{"compound": "AlTi", "space_group": "P4/mmm, no. 123", "system": "point defect F_i, lowest-energy site, F coordinated by 1 Al and 4 Ti, F from HF with H2 as by-product", "method": "RPBE on rescaled r²SCAN geometries", "remark": "not checked against measurements; run without spin, though r2SCAN would give the crystal moments", "solution energy E_sol excluding zero-point energy [eV]": 1.25, "solution energy E_sol with r²SCAN ZPE [eV]": 1.21}
{"compound": "phosphorus–molybdenum neutral-atom pair in isolation", "system": "lowest-energy electronic state found", "method": "scalar-relativistic r²SCAN", "HOMO energy at 1.8 Å [eV]": -4.89, "HOMO energy at 2 Å [eV]": -5.15}
{"compound": "(101) face of alpha-cristobalite SiO2 carrying 4.9 hydroxyls per square nanometre as single silanols", "system": "F atom (in C2F3O2; bonded to C; one of 3 alike) of the adsorbed product of the step OH* + CF3COOH → O2CCF3* + H2O, adsorbate coverage of 0.61 per nm²", "method": "r²SCAN ΔSCF on r²SCAN+rVV10 geometries", "remark": "its lab check passed, but had no case like this; the product may have lower forms", "F 1s core ionization energy (relative to the vacuum level of the surface with no adsorbate, calibrated using one experimental peak) [eV]": 694.09}
{"compound": "the reaction CH3CHCH2* → CH3CCH2* + H* on Si-terminated tetragonal WSi2(112)", "method": "rev-vdW-DF2", "remark": "not checked against measurements", "energy change of the surface reaction, each species adsorbed on its own [eV]": 0.05}
{"compound": "5-layer stack of MoS2 in AbA BcB CbC BaB AbA stacking", "system": "registry given bottom first, anions in caps", "method": "HSE06 on r²SCAN+rVV10 geometries", "remark": "not checked against measurements", "change in average atomic-site electrostatic potential from layer 1 to layer 2 (numbered from the bottom up) [mV]": -43.8, "change in average atomic-site electrostatic potential from layer 2 to layer 3 (numbered from the bottom up) [mV]": -0.6, "change in average atomic-site electrostatic potential from layer 3 to layer 4 (numbered from the bottom up) [mV]": -51.3, "change in average atomic-site electrostatic potential from layer 4 to layer 5 (numbered from the bottom up) [mV]": -7.5}
{"compound": "pristine InP(110) after adsorption of 8.2 HCl/nm²", "system": "reaction HCl(g) → HCl(surface, split or whole), 1.47 nm^2 surface supercell", "method": "r²SCAN+rVV10", "remark": "this method missed its lab check on metals; a rebuilt layer, which a real surface needn't reach", "mean differential reaction energy over the range from zero to this coverage [eV]": -1.16, "mean energy of reaction for raising the coverage from 6.1 per nm² to this value [eV]": -0.69}
{"compound": "α-Al2O3", "space_group": "R-3c", "system": "Cd on Al's site, in its lowest form at each charge", "method": "DD-r²SCAN", "remark": "not checked against measurements", "V_rel (q = +1, EF = VBM) [Å^3]": 10.3, "relaxation volume in charge state +1 with the Fermi level at the conduction band minimum [Å^3]": 18.3}
{"compound": "H adatom on clean β-Ga2O3(010)", "system": "0.73 adsorbates per nm²", "method": "r²SCAN+rVV10", "remark": "a self-trapped state could be lower; the gap nearly closes, so it's sensitive to the cell and method; the surface is metastable, as it has a lower form", "non-local van der Waals contribution to the adsorption energy [eV]": -0.05, "adsorption ΔZPE [eV]": 0.29, "top harmonic vibrational wavenumber of the adsorbate [cm⁻¹]": 2150}
{"compound": "AlN(10-10) slab with each top Al terminated by a single NH2 and each top N by a single H", "system": "Al atom (in CH3Al; bonded to C, and to 3 N of the surface) of the adsorbed product of the step N-H* + N-AlMe2* → (N)2AlMe* + CH4 (earlier: AlMe3 monomer binds at N-H and loses Me as CH4), adsorbate coverage of 1.08 per nm²", "method": "r²SCAN+rVV10", "remark": "the product may have lower forms", "bonded Al–C distance [Å]": 1.96, "length of the shortest bond from aluminum to surface nitrogen [Å]": 1.91, "longest Al–N bond length to the surface [Å]": 2.03, "height h above the top non-H atom of the adsorbate-free slab [Å]": 0.0}
{"compound": "NH3-assisted hydrolysis of the Si–Si bond in the silicon cluster model SiH2(SiH3)-SiH3 in aqueous solution", "system": "explicit solvation by 3 further H2O, 1 mol dm⁻³ etchant, by an associative mechanism", "method": "PBE0-D3(BJ)/SMD//B3LYP-D4", "remark": "this method missed its lab check", "ΔGRC relative to isolated reactants (T = 25 °C) [kJ/mol]": 27.4, "ΔG‡(TS1) vs. separated reactants (Si–O formation, 25 °C) [kJ/mol]": 75.4, "free-energy difference at 25 °C (first intermediate, an adduct, minus separated reactants) [kJ/mol]": 69.8, "Gibbs free energy of TS2 (Si–Si bond cleavage) relative to the separated reactants at 25 °C [kJ/mol]": 81.7, "G_rel of intermediate 2 after bond scission and attachment of a new group to the center (25 °C, reference: separated reactants) [kJ/mol]": 73.8, "free energy of the third activated complex (H transfer) relative to the sum of the individual reactant free energies at 25 °C [kJ/mol]": 72.8}
{"compound": "aqueous species Fe(C2H3N3)(H2O)5³⁺", "system": "octahedral, sextet, ligand bound by 1 ring N, protonated at ring N; ligand, in any protonation state: 1,2,3-triazole", "method": "B3LYP-D4/C-PCM with no outer waters", "r(O–H) for the most positive H [Å]": 0.974, "zero-point energy [kJ/mol]": 486.9, "coordination number of Fe": 6}
{"compound": "O vacancy near the amorphous HfO2/amorphous In3GaZn2O8 interface", "system": "2.0 Å into the amorphous HfO2 from interface 1, total charge +1, reaction: H in the O vacancy → the vacancy + H on a nearby anion", "method": "HISS", "remark": "one path at one site in one model; the products have a lower arrangement; not checked against measurements", "reverse activation energy [eV]": 0.51, "reaction energy, ΔE [eV]": 1.67}